Cl6Cs2CuPd (space group No. 139), neutral vacant Cl site (next to 1 Cu and 1 Pd), 30-atom host supercell, chemical potentials taken from the elemental phases by HSE06 (remark: doubtful: it includes the strain energy of another functional's geometry) => defect formation energy 0.81 eV